HSE06-D3(BJ)//r2SCAN+rVV10 gives the reaction Zr(C2H5)3* + F* + Zn(C2H5)2(g) → Zr(C2H5)4* + ZnF(C2H5)(g) at a top Zr atom (originally bonded to 6 F) on (-111) face of β-ZrF4 (in-plane supercell area: 1.80 nm2) (remark: not checked against measurements) a reaction energy of the ligand's uptake of 1.45 eV.

HSE06-D3(BJ)//r2SCAN+rVV10 gives the reaction Al(Me2amd)2* + F* + H(Me2amd)(g) → Al(Me2amd)3* + HF(g) (Me2amd = N,N'-dimethylacetamidinate) at a top Al atom (originally bonded to 6 F) on α-AlF3(01-12) at its sixfold-coordinated site (in-plane supercell area: 1.92 nm2) (remark: not checked against measurements; a state may be metastable) a reaction energy of the ligand's uptake of 1.22 eV.

r2SCAN+rVV10 predicts that the reaction Si(CF3COO)3* + CF3COOH(g) → Si(CF3COO)4* + H* (on O) at a top Si atom (originally bonded to 4 O) on amorphous SiO2 with 1.4 free OH per nm² (1.45 nm² cell) (remark: not checked against measurements; a state is an ion pair, not a neutral adsorbed molecule; a state may be metastable; another Si also takes a fifth neighbour, which the equation doesn't show; crowded by its periodic images; one patch of a glass that a learned potential made; the site is in a strained three-membered ring; the surface is metastable, as it has a lower form) has a reaction energy of the ligand's uptake of -0.86 eV.

r2SCAN+rVV10 predicts that the reaction Hf(NH2)3* + F* + NH3(g) → Hf(NH2)4* + HF(g) at a top Hf atom (originally bonded to 6 F; already out on the surface, 6.3 Å from its lattice site) on fluorinated (-111) surface of monoclinic HfO2 with 18.3 F atoms per nm² (reconstructed surface, 1.31 nm² cell) (remark: not checked against measurements; the surface has many rebuilt forms, and lower ones may exist; the surface is metastable, as it has a lower form) has a reaction energy of the ligand's uptake of 1.05 eV.

rev-vdW-DF2//r2SCAN+rVV10 predicts that the reaction Ni(Me2amd)* + Cl* + H(Me2amd)(g) → Ni(Me2amd)2* + HCl(g) (Me2amd = N,N'-dimethylacetamidinate) at the added Ni atom (originally bonded to 4 Cl) on NiCl2(10-14) slab with one more NiCl2 unit (in-plane supercell area: 1.44 nm2) (remark: not checked against measurements; another spin state is close in energy; its electronic state is in doubt) has a reaction energy of the ligand's uptake of -0.72 eV.

RPBE//r2SCAN+rVV10 gives the reaction Ag* + Cl* + HCOOH(g) → Ag(HCOO)* + HCl(g) at a top Ag atom (originally bonded to 4 Cl) on (100)-oriented AgCl surface (in-plane supercell area: 1.81 nm2) (remark: not checked against measurements; the whole slab distorted, so it may not be the real surface) a reaction energy of the ligand's uptake of 1.07 eV.

HSE06-D3(BJ)//r2SCAN+rVV10 predicts that the reaction Mg(CH3)* + F* + Al(CH3)3(g) → Mg(CH3)2* + AlF(CH3)2(g) at a top Mg atom (originally bonded to 3 O and 3 F) on fluorinated MgO(111), with 13.1 F per nm² (in-plane supercell area: 1.22 nm2) (remark: not checked against measurements) has a reaction energy of the ligand's uptake of 1.04 eV.

rev-vdW-DF2//r2SCAN+rVV10 predicts that the reaction Pb(acac)* + F* + Hacac(g) → Pb(acac)2* + HF(g) at a top Pb atom (originally bonded to 7 F) on β-PbF2(111) (1.35 nm² cell) (remark: not checked against measurements; a state may be metastable; may include a rearrangement of the surface) has a reaction energy of the ligand's uptake of 0.04 eV.

HSE06-D3(BJ)//r2SCAN+rVV10 gives the reaction Sc(CO)* + CO(g) → Sc(CO)2* at a top Sc atom (originally bonded to 6 F) on ScF3 (100) facet at its site of sixfold coordination (in-plane supercell area: 1.62 nm2) (remark: not checked against measurements; a state may be metastable) a reaction energy of the ligand's uptake of 0.69 eV.

RPBE//r2SCAN+rVV10 gives the reaction AlCl3(THF)* + THF(g) → AlCl3(THF)2* at a top Al atom (originally bonded to 3 O) on clean (0001) facet of α-Al2O3 (in-plane supercell area: 1.37 nm2) (remark: not checked against measurements; a state may be metastable; crowded by its periodic images) a reaction energy of the ligand's uptake of 0.33 eV.

RPBE//r2SCAN+rVV10 gives the reaction Zn(CH3)* + F* + Al(CH3)3(g) → Zn(CH3)2* + AlF(CH3)2(g) at a top Zn atom (originally bonded to 5 F) on (101)-oriented ZnF2 surface (in-plane supercell area: 1.32 nm2) (remark: not checked against measurements; a state may be metastable) a reaction energy of the ligand's uptake of -0.04 eV.

ωB97M-V//r2SCAN+rVV10 gives the reaction Zr(tfac)3* + F* + Htfac(g) → Zr(tfac)4* + HF(g) (tfac = trifluoroacetylacetonate) at the added Zr atom (originally bonded to 6 F) on β-ZrF4(100) with one extra ZrF4 unit (in-plane supercell area: 1.54 nm2) (remark: not checked against measurements; a state may be metastable; crowded by its periodic images) a reaction energy of the ligand's uptake of 0.79 eV.